[r2SCAN + a Boltzmann size-effect model] Li2PdAl (F-43m), (111) top surface, current in that plane and perpendicular to [10-1], single crystal with fully diffuse surfaces (remark: not checked against measurements; its bulk resistivity comes from a calculation that missed its lab check): thin-film resistivity at 295 K and 5 nm thickness = 15.3 μΩ cm, thin-film resistivity at 295 K and 10 nm thickness = 11.4 μΩ cm, thin-film resistivity at 295 K and 20 nm thickness = 9.34 μΩ cm
[HSE06 on r2SCAN geometries] amorphous InGaZnO_x (In/Ga/Zn molar ratio 10/1/1), H atom (of a hydroxyl; nearest O at 0.994 and 1.68 Å; its O has Zn at 1.98 Å (which has 5 O), Zn at 2.11 Å (4 O), In at 2.28 Å (5 O)) at an O vacancy holding two H (charge +2; as one H on metal and a hydroxyl; the missing O was bonded to 2 In, 1 Ga and 1 Zn; nearest metals In at 2.1 Å, Zn at 2.2 Å, In at 2.2 Å, Ga at 2.4 Å and Ga at 3.7 Å) (remark: such values missed their lab check, which had only other elements; a learned potential made the glass): ²H quadrupole coupling constant C_Q = 0.207 MHz, asymmetry parameter η of the electric field gradient tensor = 0.04